Calculated properties

* NH4AsO2 (P21/c), electrons: r²SCAN + SOC Seebeck coefficient S at T = 900 K and doping concentration 1e+18 cm⁻³ -775 μV K⁻¹, Seebeck coefficient S at T = 900 K and doping concentration 1e+19 cm⁻³ -576 μV K⁻¹, Seebeck coefficient S at T = 900 K and doping concentration 1e+20 cm⁻³ -379 μV K⁻¹, Seebeck coefficient S at T = 900 K and doping concentration 1e+21 cm⁻³ -190 μV K⁻¹